Computed values

Crystal, Case, Functional, Remark, Result
adsorbate-free RuAl(110), "ordered monolayer of the alkyne C20H38 (R-C≡CH → RCC* + ½ H2, R = octadecyl), areal density 5.32 nm⁻², 2-molecule supercell", BEEF-vdW on rev-vdW-DF2 geometries, not checked against measurements; r2SCAN+rVV10's magnetism here may be an artefact, grafting energy per molecule from the vapour onto the ungrafted surface (favourable when negative) -2.66 eV; Φ_bare 4.91 eV
adsorbate-free GaN(10-10), "ordered monolayer of the amine C10H6F17N (R-NH2 → RNH2*, R = 1H,1H,2H,2H-perfluorodecyl), areal density 3.04 nm⁻², 1-molecule supercell", optB88-vdW on rev-vdW-DF2 geometries, "not checked against measurements; protons moved, so the layer isn't quite the equation's product", grafting energy per molecule from the vapour onto the ungrafted surface (favourable when negative) -3.28 eV
clean copper (100) surface, "ordered monolayer of the amine C10H6F17N (R-NH2 → RNH2*, R = 1H,1H,2H,2H-perfluorodecyl), areal density 2.25 nm⁻², 1-molecule supercell", BEEF-vdW on rev-vdW-DF2 geometries, not checked against measurements, grafting energy per molecule from the vapour onto the ungrafted surface (favourable when negative) -1.33 eV; Φ_bare 4.73 eV
clean rhenium (0001) surface, "ordered monolayer of the phosphonic acid C8H19O3P (R-PO(OH)2 → RPO3H* + ½ H2, R = octyl), areal density 3.81 nm⁻², 1-molecule supercell", optB88-vdW on rev-vdW-DF2 geometries, not checked against measurements, grafting energy per molecule from the vapour onto the ungrafted surface (favourable when negative) -3.15 eV
bare Ni(111), "ordered monolayer of the phosphonic acid C6H7O3P (R-PO(OH)2 → RPO3* + H2, R = phenyl), 4.81 molecules per nm², 2 per cell", BEEF-vdW on rev-vdW-DF2 geometries, not checked against measurements, grafting energy per molecule from the vapour onto the ungrafted surface (favourable when negative) -0.49 eV; Φ_bare 5.28 eV
clean iridium (111) surface, "ordered monolayer of the thiol C6HF5S (R-SH → RS* + ½ H2, R = pentafluorophenyl), areal density 3.14 nm⁻², 2-molecule supercell", r2SCAN+rVV10 on rev-vdW-DF2 geometries, "not checked against measurements; a thicker slab probably binds a little more strongly; a ring has leant over, and binds through its carbons", grafting energy per molecule from the vapour onto the ungrafted surface (favourable when negative) -2.29 eV
clean aluminum (111) surface, "ordered monolayer of the alkyne C20H38 (R-C≡CH → RCC* + ½ H2, R = octadecyl), areal density 4.15 nm⁻², 2-molecule supercell", rev-vdW-DF2, not checked against measurements; a thicker slab binds a little more weakly, grafting energy per molecule from the vapour onto the ungrafted surface (favourable when negative) -2.01 eV; energy change per unit area on reaction of the gas with the uncoated surface (negative if energy is released) -8.3 eV/nm²
clean gold (111) surface, "ordered monolayer of the sulfonic acid C4H10O3S (R-SO3H → RSO3* + ½ H2, R = butyl), areal density 3.92 nm⁻², 2-molecule supercell", BEEF-vdW on rev-vdW-DF2 geometries, not checked against measurements; without the herringbone reconstruction, grafting energy per molecule from the vapour onto the ungrafted surface (favourable when negative) 0.01 eV; Φ_bare 5.39 eV